DFT results

Formula & Case & Theory & Remark & Rice-Wang change in the work of separation per solute atom (negative if embrittling) (solute at its most stable site on either fracture surface) [eV] \\
\hline
grain-boundary Ti in bcc W, S3 (112)[1-10] symmetric tilt boundary & area per solute atom of 0.74 nm² & PBEsol & only its sign in r2SCAN was checked against measurements & -0.46 \\